When SnZr$_4$C$_2$Sb [P$\bar{6}$m2, No. 187] is calculated with DFT (LDA), the density of states within about 0.2 eV of the Fermi level is 0.512 states/eV per atom.
When the GaTi$_4$GeN$_2$(11$\bar{2}$0) surface [P$\bar{6}$m2, No. 187] (d$_{slab}$ = 4.5 Å) is calculated with DFT (LDA), the density of states within about 0.2 eV of the Fermi level is 0.784 states/eV per atom.